Simulation summary

clean Ru(0001), gain peak (mostly the C-H stretch of CH3 bonded to C; the lower in wavenumber of 2 such) in the infrared difference spectrum (after less before, reacting groups only, field normal to the surface, 20 cm-1 line width) of the step SiH3(NiPr2) → SiH3* + NiPr2*, 1.0 nm² cell; r²SCAN+rVV10 (remark: such values missed their lab check in r2SCAN+rVV10; the product may have lower forms); harmonic normal-mode frequency 2873 cm-1
(0001) face of beta-Si3N4 carrying 6.0 NH2 sites and 6.0 NH sites per nm², loss peak (mostly the antisymmetric N-H stretch of weakly hydrogen-bonded NH2 bonded to Si) in the infrared difference spectrum (after less before, reacting groups only, field normal to the surface, 20 cm-1 line width) of the step N-H* + SiHCl3 → N-SiHCl2* + HCl, 1.5 nm² cell; r²SCAN+rVV10 (remark: such values missed their lab check in r2SCAN+rVV10; the product may have lower forms); harmonic normal-mode frequency 3601 cm-1
bare Mo(110), band of the C-H stretch of CH2 bonded to C and three Mo (the lower in wavenumber of 2 such; one mode per cell) at the reacting site after the step Et* → CH2=CH2* + H* (earlier: Et is adsorbed alone), 1.1 nm² cell; rev-vdW-DF2 (remark: such values missed their lab check in r2SCAN+rVV10; the product may have lower forms); harmonic normal-mode frequency 2391 cm-1
α-cristobalite SiO2(101) with 4.9 single silanols per nm², band of the O-H stretch of hydrogen-bonded OH bonded to Ru and Si (one mode per cell) at the reacting site after the step O-Ru(C5H5)(CO)2* + H2O → O-Ru(OH)(CO)2* + CpH (earlier: RuCpEt(CO)2 binds at O-H and loses Et as C2H6), 1.6 nm² cell; DFT (PBEsol) (remark: such values missed their lab check in r2SCAN+rVV10; the product may have lower forms); harmonic normal-mode frequency 3343 cm-1
rutile germanium(IV) oxide (P42/mnm), N-on-O substitution adjacent to an O vacancy (NO–VO), charge +4, C1 but nearly Cs symmetry, local vibrational mode: the 2nd highest of 2, mainly a stretch of Ge-N; HSE06 at r²SCAN's lattice (remark: its lab check passed, but had no case like this); mode frequency (harmonic) 973 cm-1
bare Ir(111), band of the Ir-C stretch of CH2 bonded to C and Ir (one mode per cell) at the reacting site after the step ZnEt2 → ZnEt* + Et*, 1.0 nm² cell; rev-vdW-DF2 (remark: such values missed their lab check in r2SCAN+rVV10; the product may have lower forms); harmonic normal-mode frequency 464 cm-1
Y2O3(111) (bixbyite, hydroxylated, 3.1 bridging OH/nm²), band of the symmetric Si-C stretch of CH3 bonded to Si (one mode per cell) at the reacting site after the step O-H* + SiMe3(NMe2) → O-SiMe3* + HNMe2, 1.9 nm² cell; r²SCAN+rVV10 (remark: such values missed their lab check in r2SCAN+rVV10; the product may have lower forms); harmonic normal-mode frequency 607 cm-1; harmonic frequency with H replaced by D 539 cm-1
cubic aluminium arsenide, O-on-As substitution (OAs), charge +1, C3v symmetry, local vibrational mode: the 2nd highest of 5; RPBE at r²SCAN's lattice (remark: the structure may be metastable in r2SCAN; may lie within the host's longitudinal optical band); harmonic mode frequency ω (64-site supercell, Brillouin zone sampled at one point) 405 cm-1
zinc-blende indium monophosphide (F-43m), P-on-In antisite adjacent to a P-on-In antisite (PIn–PIn), charge 0, C1 symmetry, local vibrational mode: the 6th highest of 15 found about its light atoms, mostly of atoms other than the defect's P and P, in a phonon gap; r2SCAN meta-GGA (remark: its lab check passed, but had no case like this; further local modes may be missing); mode frequency (harmonic) 276 cm-1
4H-carborundum, Mg-on-Si substitution adjacent to an interstitial F atom (Mg_Si–F_i), 4H polytype, charge 0, Cs symmetry, local vibrational mode: the 2nd highest of 6, mainly a stretch of C-F; PBEsol at r²SCAN's lattice (remark: may lie within the host's longitudinal optical band); mode frequency (harmonic) 969 cm-1
p(2×2) buckled-dimer reconstruction of clean Si(100), gain peak (mostly the bend of CH bonded to two C and Hf) in the infrared difference spectrum (after less before, reacting groups only, field normal to the surface, 20 cm-1 line width) of the step HfCp(NMe2)3 → Hf(C5H5)(NMe2)2* + NMe2*, 1.2 nm² cell; r²SCAN+rVV10 (remark: the product may have lower forms); harmonic normal-mode frequency 1034 cm-1
H2S/zb-ZnS(110) (one molecule per top-layer Zn, 1/3 dissociated into SH and H), band of the S-H stretch of hydrogen-bonded SH2 bonded to Zn (the lower in wavenumber of 2 such; one mode per cell) at the reacting site before the step S-H* + HfCl4 → S-HfCl3* + HCl, 1.2 nm² cell; rev-vdW-DF2; harmonic normal-mode frequency 2019 cm-1
ordered Hf0.5Zr0.5O2 (Pc), C-on-O substitution adjacent to an Y-on-Zr substitution (CO–YZr), polar orthorhombic phase, Hf and Zr in alternate (001) planes, charge -1, at a 4-fold site of O, C1 symmetry, local vibrational mode: the only one, an asymmetric Hf-C-Zr stretch; PBEsol at r²SCAN's lattice (remark: its lab check passed, but had no case like this); mode frequency (harmonic) 828 cm-1
wurtzite gallium mononitride (P63mc), As-on-N substitution adjacent to an interstitial Be atom (As_N–Be_i), charge +2, Cs symmetry, local vibrational mode: the highest of 7; RPBE at r²SCAN's lattice (remark: may lie within the host's longitudinal optical band); mode frequency (harmonic) 757 cm-1
amorphous InGaZnO4 with 6.9 OH per nm², band of the Hf-O stretch of O bonded to Hf and two Zn (mixed with the symmetric Zn-O stretch of O bonded to Hf and two Zn; one mode per cell) at the reacting site before the step O-HfCl3* + H2O → O-HfCl2(OH)* + HCl (earlier: HfCl4 binds at O-H and loses Cl as HCl), 1.2 nm² cell; rev-vdW-DF2 (remark: such values missed their lab check in r2SCAN+rVV10; one small patch, and a learned potential made the glass; other bonds also changed, which the equation doesn't show); harmonic normal-mode frequency 685 cm-1
2H-tungsten(IV) selenide, O-on-Se substitution adjacent to a W vacancy (OSe–VW), 2H polytype, at the measured lattice, charge -3, Cs symmetry, local vibrational mode: the 3rd highest of 4; r2SCAN meta-GGA (remark: may lie within the host's longitudinal optical band); mode frequency (harmonic) 328 cm-1
p(2×2) buckled-dimer reconstruction of clean Ge(100), band of the Ge-N stretch of N bonded to two C and Ge (the higher in wavenumber of 2 such; one mode per cell) at the reacting site after the step Hf(NEtMe)4 → Hf(NEtMe)3* + NEtMe*, 1.3 nm² cell; DFT (PBEsol) (remark: another conformer than in r2SCAN+rVV10; the product may have lower forms); harmonic normal-mode frequency 571 cm-1
hydroxylated monoclinic HfO2(-111), with 2.3 terminal OH and 2.3 bridging OH per nm², band of the bend of OH bonded to Al and Hf (the higher in wavenumber of 2 such; one mode per cell) at the reacting site after the step O-H* + AlEt3 → O-AlEt2* + C2H6, 1.3 nm² cell; DFT (PBEsol) (remark: such values missed their lab check in r2SCAN+rVV10; the product may have lower forms); harmonic normal-mode frequency 917 cm-1
bixbyite In2O3 (Ia-3), N on O's site next to Ti on In's site, charge +3, C1 symmetry, local vibrational mode: the highest of 2 found about its light atoms, mainly a stretch of O-N; HSE06 at r²SCAN's lattice (remark: its lab check passed, but had no case like this); mode frequency (harmonic) 1166 cm-1